First-principles data

R-3m Al4C3(0001) on Fm-3m CaO(100)
functional: r²SCAN+rVV10
work of separation per unit area: 0.747 J m-2
closest atomic contact across the interface: 1.96 Å
interfacial dipole: 1.34 eV

W (110) (Im$\bar{3}$m) with a TaS$_{3}$ (10$\bar{1}$) (P2$_{1}$/m) overlayer
functional: r²SCAN+rVV10
work of separation per unit area: 2.11 J m-2
closest atomic contact across the interface: 2.29 Å
work function difference (film minus the substrate): -0.141 eV

Cmcm Gd3NbO7(111) on I-42d CuGaS2(101)
functional: r²SCAN+rVV10
work of separation per unit area: 1.50 J m-2
closest atomic contact across the interface: 1.82 Å

Y$_{2}$O$_{3}$ (110) (Ia$\bar{3}$) with a SiGe (110) (F$\bar{4}$3m) overlayer
functional: r²SCAN+rVV10
work of separation per unit area: 1.87 J m-2
closest atomic contact across the interface: 1.68 Å
interfacial dipole: 2.57 eV